DFT results

In4GaAlN6 [#156] by MN15 -> calculated band gap 2.81 eV
AgCd2GaS4 [I-42m] by PBEsol -> lowest optical phonon at the zone centre (negative if imaginary) 41.39 cm⁻¹
Y2PtTe [#160] by LDA -> calculated band gap 0.00 eV
MgCdSi2P4 [#82] by TASK -> mean electron effective mass 0.38 electron masses
TiRhAg2 [#139] by PBEsol (remark: without LO-TO splitting) -> highest zone-center phonon frequency 232 cm⁻¹
NaBaTa2O6 [#123] by SevenNet-0 (machine-learned potential) -> volume 13.4 Å³ per atom
SrMg5Te6 [C2/m] by HSE06 -> mean distance from the Mg site to its 6 nearest neighbours 3.005 Å
Y2Br4ICl [#8] by MACE-MPA-0+D3(BJ) (machine-learned potential) -> formation energy -2.18 eV per atom